Calculations on the Mg<sub>2</sub>SSe(11-20) surface in R-3m (9.4 Å thick film) with HSE06@PBE yield a calculated band gap of 2.05 eV. With GGA-PBE, we obtain for the (0001) surface of Sr3CrN3 in P63/m (10.5 Å film) (remark: doubtful) a calculated band gap of 0.25 eV. Calculations on the anatase titania(110) surface in I4<sub>1</sub>/amd (5.3 Å thick film) with GGA-PBE yield a calculated band gap of 2.90 eV. In experiments on bulk TiO2 (anatase, I41/amd), the band gap is 3.2 eV (bulk). Calculations on the HgZnS<sub>2</sub>(11-20) surface in R3m (7.9 Å thick film) with GGA-PBEsol yield a calculated band gap of 1.41 eV. With DFT-LDA, we obtain for the CoCu(100) surface in C2/m (16.2 Å thick film) a calculated band gap of 0.00 eV. With HSE06@PBE, we obtain for the (110) surface of zinc-blende AlAs in F-43m (10.1 Å film) a calculated band gap of 1.50 eV. In the lab, bulk AlAs (F-43m) shows a band gap of 2.16 eV (approximate). Calculations on the Ta<sub>2</sub>VC<sub>3</sub>(010) surface in C2/c (4.6 Å thick film) with GGA-PBEsol yield a calculated band gap of 0.00 eV. Calculations on Na<sub>4</sub>SrCaV<sub>8</sub>O<sub>24</sub> in P422 with GGA-PBEsol yield a calculated band gap of 2.87 eV.